Simulation summary

DLPNO-CCSD(T)/CBS//B3LYP-D4 plus ωB97M-V/SMD solvation run on the aqueous oxidation of the Si-Si bond of SiH(SiH3)2-SiH3 (a cluster model of silicon) by ClO⁻, 3 further explicit waters, etchant at 1 mol/L, one-step oxidation (remark: this method missed its lab check) finished: Gibbs free energy of the reactant complex relative to the separated reactants at 25 °C = 43.1 kJ mol⁻¹, Gibbs energy of the transition state relative to the separated reactants (2 Si-O bonds form, Si-Si breaks and O-Cl breaks, 25 °C) = 56.3 kJ/mol, product-complex free energy at 25 °C, referenced to the free reactants = -439.7 kJ mol⁻¹
r²SCAN-D4/SMD//B3LYP-D4 run on aqueous Ga(OH)2(H2O)-PH2 + HCl reaction (Ga–P cleavage, GaP cluster model), via initial addition of the incoming ligand to the metal, 1 M etchant as a preformed complex, 3 added explicit waters (remark: this method missed its lab check; includes the metal's uptake of water; the metal may hold too few waters) finished: Gibbs free energy of the reactant complex relative to the separated reactants at 25 °C = -29.5 kJ mol⁻¹, free energy of intermediate 1 (bond not yet cleaved, new ligand other than water bound to the metal) at 25 °C with respect to the separated reactants = -54.9 kJ mol⁻¹, ΔG(TS2, 3 H transfers) vs. separated reactants at 25 °C = 1.0 kJ mol⁻¹, Gibbs free energy of the second intermediate (bond intact, new non-water ligand on the metal) relative to the separated reactants at 25 °C = -34.7 kJ mol⁻¹, product-complex free energy at 25 °C, referenced to the free reactants = -45.3 kJ mol⁻¹
PBE0-D3(BJ)/SMD//B3LYP-D4 run on the aqueous cleavage of the Si-O bond of SiF3-OB(OH)2 (a cluster model of borosilicate glass) by acid hydrolysis with H3O⁺, 3 further explicit waters, etchant at 1 mol/L, associative path (remark: this method missed its lab check; probably too high, as the hydronium must stay beside the bond) finished: Gibbs free energy of the reactant complex relative to the separated reactants at 25 °C = 33.9 kJ mol⁻¹, free energy of intermediate 1 (adduct) at 25 °C with respect to the separated reactants = 41.1 kJ mol⁻¹, free energy of the second transition state (formation of the Si–O bond) relative to the isolated reactants at 25 °C = 71.6 kJ mol⁻¹, G_rel of intermediate 2 (adduct, 25 °C, reference: reactants at infinite separation) = 58.5 kJ mol⁻¹, relative free energy ΔG of the adduct INT3 at 25 °C with the separated reactants as reference = 57.4 kJ mol⁻¹, free-energy change at 25 °C on going from the separated reactants to the fourth transition state (in which Si–O breaks and H is transferred) = 66.3 kJ mol⁻¹
LC-ωPBE-D3(BJ)/SMD//B3LYP-D4 run on the aqueous cleavage of the Ti-N bond of Ti(OH)3-NH2 (a cluster model of the oxidised surface of a nitride of Ti) by HO2⁻ (keeping its O-O bond), 3 further explicit waters, etchant at 1 mol/L, a path on which the metal first binds the new group (remark: this method missed its lab check; includes the metal's uptake of water; the metal may hold too few waters) finished: Gibbs free energy of the reactant complex relative to the separated reactants at 25 °C = -38.9 kJ mol⁻¹, Gibbs free energy of the first transition state (Ti-O bond formation) relative to the separated reactants at 25 °C = 4.4 kJ mol⁻¹, G(intermediate) − G(separated reactants) at 25 °C (bond intact, new non-aqua ligand on the metal) = -42.7 kJ mol⁻¹, ΔG of TS2 vs. separated reactants (Ti–N cleavage, 25 °C) = -16.2 kJ mol⁻¹, product-complex free energy at 25 °C, referenced to the free reactants = -56.7 kJ mol⁻¹
ωB97M-V/SMD//B3LYP-D4 run on aqueous Al(OH)F(H2O)-OAl(OH)2(H2O) + OH⁻ reaction (Al–O cleavage, Al2O3 cluster model), reactants plus 3 explicit H2O, etchant conc. 1 M, hydrolysis route (remark: this method missed its lab check; includes the metal's uptake of water; the metal may hold too few waters; forms with a further bridge, which can be much lower, were left out) finished: Gibbs free energy of the reactant complex relative to the separated reactants at 25 °C = -67.8 kJ mol⁻¹, ΔG_TS relative to the free reactants for Al–O bond scission at 25 °C = -36.8 kJ mol⁻¹, product-complex free energy at 25 °C, referenced to the free reactants = -53.8 kJ mol⁻¹
ωB97M-V/C-PCM//B3LYP-D4 run on aqueous-phase peracetic acid oxidation of the Si-Ge bond in a SiH(GeH3)(OH)-GeH3 cluster representing SiGe, stepwise oxidative pathway, 1 M etchant, 3 added explicit waters (remark: this method missed its lab check) finished: Gibbs free energy of the reactant complex relative to the separated reactants at 25 °C = 23.1 kJ mol⁻¹, free energy of intermediate 1 (adduct) at 25 °C with respect to the separated reactants = 76.1 kJ mol⁻¹, G_rel of intermediate 2 (adduct, 25 °C, reference: reactants at infinite separation) = 33.0 kJ mol⁻¹, Gibbs energy of the third transition state relative to the separated reactants (Si-O forms, Ge-O forms, Si-Ge breaks and O-O breaks, 25 °C) = 85.5 kJ/mol, product-complex free energy at 25 °C, referenced to the free reactants = -432.2 kJ mol⁻¹
PBE0-D3(BJ)/SMD//B3LYP-D4 run on Si-H bond oxidation by Cl2 in aqueous solution (Si cluster model SiH(SiH3)2-H), oxidation by a one-step mechanism, 1 mol dm⁻³ etchant, 3 explicit water molecules added (remark: this method missed its lab check) finished: Gibbs free energy of the reactant complex relative to the separated reactants at 25 °C = 27.3 kJ mol⁻¹, Gibbs energy of the transition state relative to the separated reactants (Si-O forms, H-Cl forms, Si-H breaks, Cl-Cl breaks and 2 H transfers, 25 °C) = 44.3 kJ/mol, product-complex free energy at 25 °C, referenced to the free reactants = -291.1 kJ mol⁻¹
ωB97M-V/SMD//B3LYP-D4 run on aqueous reaction Si(NH2)F2-N(SiH3)2 + HF2⁻ (Si–N scission, SiN_x cluster model), 3 additional explicit water molecules, 1 M etchant, associative mechanism (remark: this method missed its lab check) finished: Gibbs free energy of the reactant complex relative to the separated reactants at 25 °C = 28.1 kJ mol⁻¹, Gibbs free energy of the first transition state (Si-F bond formation) relative to the separated reactants at 25 °C = 29.8 kJ mol⁻¹, free energy of intermediate 1 (adduct) at 25 °C with respect to the separated reactants = -6.1 kJ mol⁻¹, ΔG(TS2, 2 H transfers) vs. separated reactants at 25 °C = 7.7 kJ mol⁻¹, G_rel of intermediate 2 (adduct, 25 °C, reference: reactants at infinite separation) = -34.2 kJ mol⁻¹, Gibbs energy ΔG of transition state 3 (silicon–oxygen bond formation) at 25 °C with respect to the reactants at infinite separation = -9.2 kJ mol⁻¹
ωB97M-V/C-PCM//B3LYP-D4 run on F⁻-induced Ge-Ge bond breaking in Ge(OH)3-GeH3 (a germanium cluster model) in water, 3 additional explicit water molecules, 1 M etchant, associative mechanism (remark: this method missed its lab check) finished: Gibbs free energy of the reactant complex relative to the separated reactants at 25 °C = 13.8 kJ mol⁻¹, free energy of intermediate 1 (adduct) at 25 °C with respect to the separated reactants = 15.6 kJ mol⁻¹, Gibbs energy change from the separated reactants to transition state 2 (Ge–Ge bond scission) at 25 °C = 102.2 kJ mol⁻¹, free energy of intermediate 2, with the bond cleaved and a new group on the centre, relative to the isolated reactants at 25 °C = 97.6 kJ mol⁻¹, Gibbs energy ΔG of transition state 3 (hydrogen transfer step) with respect to infinitely separated reactants at 25 °C = 112.5 kJ mol⁻¹, product-complex free energy at 25 °C, referenced to the free reactants = -2.8 kJ mol⁻¹
ωB97M-V/SMD//B3LYP-D4 run on wet chemical oxidation of the Ge-Si bond in SiGe (cluster model GeH2(SiH3)-SiH3) by ClO⁻ in water, oxidation by a one-step mechanism, 1 mol dm⁻³ etchant, 3 explicit water molecules added (remark: this method missed its lab check) finished: Gibbs free energy of the reactant complex relative to the separated reactants at 25 °C = 31.5 kJ mol⁻¹, Gibbs energy of the transition state relative to the separated reactants (Ge-O forms, Si-O forms, Ge-Si breaks and O-Cl breaks, 25 °C) = 57.2 kJ/mol, product-complex free energy at 25 °C, referenced to the free reactants = -377.2 kJ mol⁻¹
ωB97M-V/SMD//B3LYP-D4 run on aqueous cleavage of the Ge-Ge bond of Ge(OH)2-Ge on an edge of a ten-atom cage cut from germanium and capped with H, as on a (100) face (a cluster model of germanium) by HF, 3 additional explicit water molecules, 1 M etchant, associative mechanism (remark: this method missed its lab check) finished: Gibbs free energy of the reactant complex relative to the separated reactants at 25 °C = 10.6 kJ mol⁻¹, Gibbs energy change at 25 °C on going from the separated reactants to transition state 1 (Ge-F formation accompanied by 2 H transfers) = 68.3 kJ mol⁻¹, free energy of intermediate 1 (adduct) at 25 °C with respect to the separated reactants = 67.6 kJ mol⁻¹, Gibbs energy change from the separated reactants to transition state 2 (Ge–Ge bond scission) at 25 °C = 117.0 kJ mol⁻¹, free energy of intermediate 2, with the bond cleaved and a new group on the centre, relative to the isolated reactants at 25 °C = 116.0 kJ mol⁻¹, G(Int3) − G(separated reactants) at 25 °C (Int3: bond cleaved, new group on the centre) = 122.1 kJ mol⁻¹
ωB97M-V/SMD//B3LYP-D4 run on Si–F bond scission by OH⁻(aq) in the Si(SiH3)3–F cluster representing a halogen-etched Si surface, 2 additional explicit water molecules, 1 M etchant, associative mechanism (remark: this method missed its lab check) finished: Gibbs free energy of the reactant complex relative to the separated reactants at 25 °C = 33.4 kJ mol⁻¹, G(adduct intermediate) − G(separated reactants) at 25 °C = -31.5 kJ mol⁻¹, ΔG of TS2 vs. separated reactants (Si–F cleavage, 25 °C) = -16.8 kJ mol⁻¹, product-complex free energy at 25 °C, referenced to the free reactants = -46.7 kJ mol⁻¹
PBE0-D3(BJ)/SMD//B3LYP-D4 run on aqueous cleavage of the Si-H bond of Si(SiH3)3-H (a cluster model of silicon) by HF with HCl, 3 additional explicit water molecules, 1 M preassociated etchant, direct pathway without adduct formation (remark: this method missed its lab check) finished: Gibbs free energy of the reactant complex relative to the separated reactants at 25 °C = 28.4 kJ mol⁻¹, free energy change at 25 °C from the separate reactants to the transition state for Si-F bond making, Si-H bond breaking and 2 H transfers = 102.9 kJ mol⁻¹, product-complex free energy at 25 °C, referenced to the free reactants = -21.5 kJ mol⁻¹
r²SCAN-D4/SMD//B3LYP-D4 run on the aqueous cleavage of the Ge-Ge bond of GeH2F-GeH3 (a cluster model of germanium) by water, 3 further explicit waters, in pure water, associative path (remark: this method missed its lab check) finished: Gibbs free energy of the reactant complex relative to the separated reactants at 25 °C = 21.5 kJ mol⁻¹, free energy of intermediate 1 (adduct) at 25 °C with respect to the separated reactants = 70.0 kJ mol⁻¹, Gibbs energy change from the separated reactants to transition state 2 (Ge–Ge bond scission) at 25 °C = 139.9 kJ mol⁻¹, free energy of intermediate 2, with the bond cleaved and a new group on the centre, relative to the isolated reactants at 25 °C = 125.5 kJ mol⁻¹, product-complex free energy at 25 °C, referenced to the free reactants = 12.3 kJ mol⁻¹
ωB97M-V/C-PCM//B3LYP-D4 run on aqueous cleavage of the Si-H bond of Si-H at a corner of a ten-atom cage cut from silicon and capped with H, as on a (111) face (a cluster model of silicon) by water, associative reaction in pure water with 3 more waters included explicitly (remark: this method missed its lab check) finished: Gibbs free energy of the reactant complex relative to the separated reactants at 25 °C = 26.6 kJ mol⁻¹, G(adduct intermediate) − G(separated reactants) at 25 °C = 130.6 kJ mol⁻¹, Gibbs energy ΔG of the second TS (silicon–hydrogen bond cleavage and 2 hydrogen transfers) relative to the separate reactants at 25 °C = 157.9 kJ mol⁻¹, product-complex free energy at 25 °C, referenced to the free reactants = -20.9 kJ mol⁻¹
ωB97M-V/SMD//B3LYP-D4 run on the aqueous cleavage of the Si-Si bond of Si(SiH3)F2-SiH3 (a cluster model of silicon) by two HF, 3 further explicit waters, etchant at 1 mol/L, its parts already together, associative path (remark: this method missed its lab check) finished: Gibbs free energy of the reactant complex relative to the separated reactants at 25 °C = 25.2 kJ mol⁻¹, Gibbs free energy of the first transition state (Si-F bond formation) relative to the separated reactants at 25 °C = 27.3 kJ mol⁻¹, G(adduct intermediate) − G(separated reactants) at 25 °C = 24.4 kJ mol⁻¹, G_rel of TS2 (Si–Si scission + 3 H transfers, 25 °C, zero at isolated reactants) = 89.6 kJ mol⁻¹, product-complex free energy at 25 °C, referenced to the free reactants = -120.4 kJ mol⁻¹
LC-ωPBE-D3(BJ)/SMD//B3LYP-D4 run on aqueous oxidation of the Si-Si bond of SiF-Si at a corner of a ten-atom cage cut from silicon and capped with H, as on a (111) face (a cluster model of silicon) by HO2⁻, stepwise oxidative pathway, 1 M etchant, 3 added explicit waters (remark: this method missed its lab check) finished: Gibbs free energy of the reactant complex relative to the separated reactants at 25 °C = 15.8 kJ mol⁻¹, free energy of TS1 (Si–O formation with H transfer) relative to the isolated reactants at 25 °C = 50.4 kJ mol⁻¹, free energy of intermediate 1 (adduct) at 25 °C with respect to the separated reactants = -3.3 kJ mol⁻¹, free energy of intermediate 2, with the bond cleaved and a new group on the centre, relative to the isolated reactants at 25 °C = 26.3 kJ mol⁻¹, Gibbs energy of the third transition state relative to the separated reactants (Si-O forms, O-O breaks and H transfer, 25 °C) = 83.3 kJ/mol, product-complex free energy at 25 °C, referenced to the free reactants = -492.6 kJ mol⁻¹
LC-ωPBE-D3(BJ)/SMD//B3LYP-D4 run on aqueous-phase peracetic acid oxidation of the Si-Ge bond in a SiH(GeH3)2-GeH3 cluster representing SiGe, stepwise oxidative pathway, 1 M etchant, 3 added explicit waters (remark: this method missed its lab check) finished: Gibbs free energy of the reactant complex relative to the separated reactants at 25 °C = 19.9 kJ mol⁻¹, Gibbs energy change at 25 °C on going from the separated reactants to transition state 1 (Si-O formation accompanied by 2 H transfers) = 101.4 kJ mol⁻¹, G(adduct intermediate) − G(separated reactants) at 25 °C = 101.1 kJ mol⁻¹, Gibbs energy of the second transition state relative to the separated reactants (Ge-O forms, Si-Ge breaks, O-O breaks and 2 H transfers, 25 °C) = 141.7 kJ/mol, product-complex free energy at 25 °C, referenced to the free reactants = -386.0 kJ mol⁻¹
ωB97M-V/C-PCM//B3LYP-D4 run on the aqueous cleavage of the Ge-H bond of GeH(GeH3)2-H (a cluster model of germanium) by water (helped by H3PO4), 3 further explicit waters, etchant at 1 mol/L, direct path with no adduct (remark: this method missed its lab check; a structure keeps a stray imaginary mode) finished: Gibbs free energy of the reactant complex relative to the separated reactants at 25 °C = 41.4 kJ mol⁻¹
ωB97M-V/SMD//B3LYP-D4 run on aqueous In(OH)F(H2O)-NHIn(OH)2(H2O) + HF reaction (In–N cleavage, InN cluster model), 3 additional explicit H₂O, etchant at 1 mol L⁻¹, path starting with binding of the new group at the metal center (remark: this method missed its lab check; includes the metal's uptake of water; the metal may hold too few waters; forms with a further bridge, which can be much lower, were left out) finished: Gibbs free energy of the reactant complex relative to the separated reactants at 25 °C = -56.1 kJ mol⁻¹, Gibbs free energy of the first transition state (In-F bond formation and In-O bond cleavage) relative to the separated reactants at 25 °C = -22.0 kJ mol⁻¹, G(intermediate) − G(separated reactants) at 25 °C (bond intact, new non-aqua ligand on the metal) = -66.1 kJ mol⁻¹, G_rel of transition state 2 (H transfer and In–N bond rupture, 25 °C, zero at the isolated reactants) = -6.5 kJ mol⁻¹, product-complex free energy at 25 °C, referenced to the free reactants = -66.1 kJ mol⁻¹
r²SCAN-D4/SMD//B3LYP-D4 run on oxidation of the Ge–H bond in the germanium cluster model GeH(GeH3)2-H by HO2⁻ in water, no further explicit waters, etchant at 1 mol/L, one-step oxidation (remark: this method missed its lab check; with so few waters the separated reactants lie too high, so the etchant seems too reactive) finished: Gibbs free energy of the reactant complex relative to the separated reactants at 25 °C = 23.0 kJ mol⁻¹, G(TS) − G(separated reactants) at 25 °C for forming Ge-O and H-O while breaking Ge-H and O-O = 52.4 kJ mol⁻¹, product-complex free energy at 25 °C, referenced to the free reactants = -349.6 kJ mol⁻¹
LC-ωPBE-D3(BJ)/SMD//B3LYP-D4 run on Si-H bond oxidation by H2SO5 in aqueous solution (Si cluster model SiH(SiH3)2-H), one-step oxidation mechanism, with 3 additional explicit waters, etchant as a preformed complex at 1 M (remark: this method missed its lab check) finished: Gibbs free energy of the reactant complex relative to the separated reactants at 25 °C = 30.6 kJ mol⁻¹, Gibbs energy of the transition state relative to the separated reactants (Si-O forms, H-O forms, Si-H breaks, O-O breaks and H transfer, 25 °C) = 163.7 kJ/mol, product-complex free energy at 25 °C, referenced to the free reactants = -404.1 kJ mol⁻¹
PBE0-D3(BJ)/SMD//B3LYP-D4 run on the aqueous cleavage of the Ge-O bond of Ge(OH)2F-OGe(OH)3 (a cluster model of GeO2) by HCl, 3 further explicit waters, etchant at 1 mol/L, its parts already together, associative path (remark: this method missed its lab check) finished: Gibbs free energy of the reactant complex relative to the separated reactants at 25 °C = 3.4 kJ mol⁻¹, Gibbs free energy of the first transition state (Ge-Cl bond formation) relative to the separated reactants at 25 °C = 9.7 kJ mol⁻¹, free energy of intermediate 1 (adduct) at 25 °C with respect to the separated reactants = 0.7 kJ mol⁻¹, G_rel of the 2nd TS (H transfer, 25 °C, reference: reactants at infinite separation) = 12.4 kJ mol⁻¹, G_rel of intermediate 2 (adduct, 25 °C, reference: reactants at infinite separation) = 11.9 kJ mol⁻¹, free energy of the third transition state (Ge-O bond breaking) with respect to the isolated reactants at 25 °C = 28.8 kJ mol⁻¹
r²SCAN-D4/SMD//B3LYP-D4 run on solution-phase oxidation by HO2⁻ of the Si–Si linkage in SiH(SiH3)2–SiH3 (a cluster mimicking silicon, with water as solvent), stepwise oxidative pathway, 1 M etchant, 3 added explicit waters (remark: this method missed its lab check) finished: Gibbs free energy of the reactant complex relative to the separated reactants at 25 °C = 24.1 kJ mol⁻¹, Gibbs free energy of the first transition state (Si-O bond formation) relative to the separated reactants at 25 °C = 30.6 kJ mol⁻¹, Gibbs free energy of the intermediate (bond intact) relative to the separated reactants at 25 °C = 13.1 kJ mol⁻¹, Gibbs free energy change from the separate reactants to transition state 2 (Si–O bond formation, Si–Si and O–O bond rupture, H transfer) at 25 °C = 16.7 kJ mol⁻¹, product-complex free energy at 25 °C, referenced to the free reactants = -473.6 kJ mol⁻¹